DFT results

[DFT-r2SCAN] tetragonal SiO₂ (silicon(IV) oxide) (space group P4₁2₁2), α-cristobalite, shear on (010) along [100], other stresses relaxed: interatomic distance of the most elongated Si-O neighbor pair at 0% applied shear strain = 1.613 angstrom, interatomic distance of the most elongated Si-O neighbor pair at 1.4% applied shear strain = 1.613 angstrom, interatomic distance of the most elongated Si-O neighbor pair at 3.5% applied shear strain = 1.613 angstrom, interatomic distance of the most elongated Si-O neighbor pair at 7% applied shear strain = 1.613 angstrom, interatomic distance of the most elongated Si-O neighbor pair at 10.5% applied shear strain = 1.614 angstrom, interatomic distance of the most elongated Si-O neighbor pair at 14% applied shear strain = 1.615 angstrom